Compound	Case	Functional	Result
gaseous Rh(hfac)(CO)	name: carbonyl(hexafluoroacetylacetonato)rhodium	ωB97M-V//ωB97X-D3(BJ)	rhodium 4d content of the orbital vacated by vertical electron removal 85 %; rhodium 5s content of the orbital vacated by vertical electron removal 8 %; oxygen 2p content of the orbital vacated by vertical electron removal 4 %; root-mean-square orbital radius r_rms of the electron removed by vertical ionization 1.2 Å
gaseous RhH(CO)3	name: tricarbonylhydridorhodium	ωB97M-V//ωB97X-D3(BJ)	rhodium 4d content of the orbital vacated by vertical electron removal 80 %; rhodium 5s content of the orbital vacated by vertical electron removal 14 %; root-mean-square orbital radius r_rms of the electron removed by vertical ionization 1.2 Å